DFT results

At the HSE06 level, GeSb2 in Pnma shows a theoretical energy gap of 0.00 eV.